{"formula": "hafnium niobium vanadium nitride (HfNb2VN4)", "sg": "P3m1", "case": "(11-20) facet, 4.4 Å film", "xc": "vdW-DF3-opt1", "work function Φ [eV]": 4.1}
{"formula": "BaPd2Ag4 intermetallic", "sg": "I4/mmm", "case": "(100) facet, 3.5 Å film", "xc": "r²SCAN+SOC", "work function Φ [eV]": 4.6}
{"formula": "hafnium sulfide (Hf2S)", "sg": "P63/mmc", "case": "(11-20) facet, 10.0 Å film", "xc": "BEEF-vdW", "work function Φ [eV]": 3.7}
{"formula": "RhPd5 intermetallic", "sg": "P4/mmm", "case": "(101) facet, 10.6 Å film", "xc": "LDA", "work function Φ [eV]": 5.2}
{"formula": "NbW3Mo8 intermetallic", "sg": "Cmmm", "case": "(010) facet, 4.7 Å film", "xc": "vdW-DF", "work function Φ [eV]": 3.6}
{"formula": "ZrCuSn intermetallic", "sg": "P63mc", "case": "(11-20) facet, 8.8 Å film", "xc": "r²SCAN+D3(BJ)-ATM", "work function Φ [eV]": 4.3}
{"formula": "MnCo2Al intermetallic", "case": "(110) film, about 10 Å thick, with Zn for the outermost Al", "xc": "HSE06", "remark": "doubtful", "work function Φ [eV]": 4.7}
{"formula": "V5Mo4Rh", "sg": "P4/mmm", "case": "(110) surface, 6.4 Å film", "xc": "r2SCAN", "work function Φ [eV]": 4.8}
{"formula": "hafnium niobium vanadium nitride (Hf2NbVN4)", "sg": "Cm", "case": "(010) facet, 7.8 Å film", "xc": "optPBE-vdW", "work function Φ [eV]": 3.9}
{"formula": "hafnium iridium aluminum silicide (Hf3IrAl3Si2)", "sg": "P-62m", "case": "(10-10) facet, 5.7 Å film", "xc": "optB88-vdW", "work function Φ [eV]": 3.8}
{"formula": "Ta3CSe3", "sg": "R-3", "case": "sheet, 2 layers", "xc": "r2SCAN", "work function Φ [eV]": 4.7}
{"formula": "barium ruthenium phosphide (BaRuP)", "sg": "P4/nmm", "case": "(101) facet, 3.7 Å film", "xc": "PBEsol", "work function Φ [eV]": 3.6}
{"formula": "Ca6AgGa5 intermetallic", "sg": "Cmmm", "case": "(010) facet, 15.3 Å film", "xc": "HSEsol", "work function Φ [eV]": 3.2}
{"formula": "Ti2V4W3 intermetallic", "sg": "P-3m1", "case": "(11-20) facet, 8.7 Å film", "xc": "r²SCAN+D3(BJ)", "work function Φ [eV]": 4.7}
{"formula": "Sr2NiCu3Si2", "sg": "P3m1", "case": "(11-20) surface, 10.2 Å film", "xc": "SCAN+rVV10", "work function Φ [eV]": 3.4}
{"formula": "Rh5Ge2Si", "sg": "Pbam", "case": "(100) facet, 10.7 Å film", "xc": "PBEsol", "work function Φ [eV]": 4.6}
{"formula": "calcium rhodium silicide (CaRhSi)", "sg": "P4/nmm", "case": "(100) facet, 6.1 Å film", "xc": "r2SCAN", "work function Φ [eV]": 3.5}
{"formula": "Ir2Rh3 intermetallic", "sg": "P21/m", "case": "(010) facet, 7.6 Å film", "xc": "HSE06", "work function Φ [eV]": 5.4}
{"formula": "magnesium rhodium silicide (Mg2RhSi)", "sg": "P63/mmc", "case": "(10-10) facet, 7.2 Å film", "xc": "HSE06", "work function Φ [eV]": 3.7}
{"formula": "W5Mo intermetallic", "sg": "C2/m", "case": "(100) facet, 18.9 Å film", "xc": "optB88-vdW", "work function Φ [eV]": 4.4}
{"formula": "magnesium molybdenum silicide (MgMo2Si2)", "sg": "P4/mbm", "case": "(100) facet, 13.2 Å film", "xc": "PBEsol", "work function Φ [eV]": 4.4}
{"formula": "Ba2In3Bi2 intermetallic", "case": "(100) film, about 12 Å thick (on the ordered crystal's own axes), with Pb for the outermost Bi", "xc": "BEEF-vdW", "work function Φ [eV]": 3.2}
{"formula": "WNi2", "sg": "P6/mmm", "case": "(10-10) surface, 7.0 Å film", "xc": "HISS", "work function Φ [eV]": 5.0}
{"formula": "scandium zinc nitride (Sc2ZnN)", "sg": "Cmcm", "case": "(001) facet, 6.6 Å film", "xc": "PBEsol", "work function Φ [eV]": 3.5}